Si hop via Si1+–Si1+–O at the (110) Si/SiO2 interface (model A, strain ε = -0.1%, entry 61, d_Si–Si = 2.31 Å, θ_Si–O–Si = 150°); r2SCAN (CP2K, on a learned potential's structure, mesh: 2); formation energy (reference: atom in c-Si) 4.36 eV; energy difference for the hop (final minus initial) -2.24 eV